First-principles data

WMoTe4 (P-6m2), Bi substituting for Te (next to 3 W), 1 in 16 by rVV10 → length of lattice vector a 3.590 angstrom, c-axis length 14.31 angstrom, mean distance between the dopant and its 3 nearest neighbours 2.918 angstrom, per-atom volume change ΔV/V$_0$ -0.002 %
trigonal Zn$_3$BeS$_3$Se (P3m1, no. 156) by DFT-PBEsol → length of lattice vector a 3.739 angstrom, c-axis length 12.37 angstrom
HfTa2Si6, (001) film, about 13 Å thick ({0001} on the underlying hexagonal axes) by DFT-PBEsol → length of lattice vector a 4.826 angstrom, lattice parameter b 8.308 angstrom, ⟨d$_{NN}$⟩ 2.578 angstrom, geometric thickness (center to center of the outermost atoms) 11.21 angstrom
tetragonal Fe$_2$B (I4/mcm, no. 140), C$_\text{B}$, 12.5% C-doped by DFT-PBEsol → length of lattice vector a 4.961 angstrom, c-axis length 4.180 angstrom, mean distance between the dopant and its 10 nearest neighbours 2.116 angstrom, per-atom volume change ΔV/V$_0$ -0.394 %
monoclinic Al$_5$GaSb$_6$ (Cm, no. 8) by DFT-PBEsol → length of lattice vector a 18.94 angstrom, lattice parameter b 4.361 angstrom, c-axis length 8.723 angstrom, cell angle beta (conventional cell) 103.3 °
tetragonal Al$_2$AgCo (P4/mmm, no. 123), -2.4% biaxial strain in the (001) plane, indexed on the ordered cell by DFT-PBEsol → length of lattice vector a 2.786 angstrom, c-axis length 6.952 angstrom
rhombohedral CsGeBr3 (R3m), Ag substituting for Ge, 1 in 7 by DFT-PBEsol → length of lattice vector a 7.704 angstrom, c-axis length 9.439 angstrom, mean distance between the dopant and its 6 nearest neighbours 2.772 angstrom, per-atom volume change ΔV/V$_0$ -2.869 %
B12AsP (R3m), C substituting for B (site 1 of 4), 1 in 48 by DFT-r2SCAN → length of lattice vector a 6.036 angstrom, c-axis length 11.89 angstrom, mean distance between the dopant and its 6 nearest neighbours 1.775 angstrom, per-atom volume change ΔV/V$_0$ -0.345 %
orthorhombic WC (Immm, no. 71), Ge$_\text{C}$, -1.5% (110) epitaxial strain, dopant fraction 1/16 by DFT-PBEsol → length of lattice vector a 3.026 angstrom, lattice parameter b 3.224 angstrom, c-axis length 4.280 angstrom, mean distance between the dopant and its 6 nearest neighbours 2.436 angstrom, per-atom volume change ΔV/V$_0$ 3.517 %
TaNbP2 (Imm2) by DFT-PBE → length of lattice vector a 3.333 angstrom, lattice parameter b 3.347 angstrom, c-axis length 11.42 angstrom, calculated density 8.752 g/cm3, ⟨d$_{NN}$⟩ 2.536 angstrom, separation of the closest pair of atoms 2.536 angstrom
trigonal SnSiC$_2$ (P3m1, no. 156), Ga$_\text{Si}$ (site 4 of 4), 8.33% Ga-doped by DFT-PBE → length of lattice vector a 3.354 angstrom, c-axis length 22.14 angstrom, mean distance between the dopant and its 4 nearest neighbours 2.129 angstrom, per-atom volume change ΔV/V$_0$ 0.782 %
NbSi3C4 (P3m1), Y substituting for Nb, 1 in 4 by DFT-PBEsol → length of lattice vector a 3.163 angstrom, c-axis length 10.64 angstrom, mean distance between the dopant and its 4 nearest neighbours 2.236 angstrom, per-atom volume change ΔV/V$_0$ 2.025 %
rhombohedral TiHfH$_4$ (R$\bar{3}$m, no. 166) by DFT-PBE → length of lattice vector a 3.298 angstrom, c-axis length 15.37 angstrom
trigonal Al$_5$GaN$_4$As$_2$ (P3m1, no. 156) by DFT-PBE → length of lattice vector a 3.399 angstrom, c-axis length 17.23 angstrom
cubic ZnTlY$_3$P$_4$ (P$\bar{4}$3m, no. 215) by DFT-PBE → length of lattice vector a 6.486 angstrom
trigonal W$_2$Se$_3$Te (P3m1, no. 156), P$_\text{Te}$, sublattice concentration 1/4 by PBE+D3(BJ) → length of lattice vector a 3.317 angstrom, c-axis length 12.90 angstrom, mean distance between the dopant and its 3 nearest neighbours 2.423 angstrom, per-atom volume change ΔV/V$_0$ -1.836 %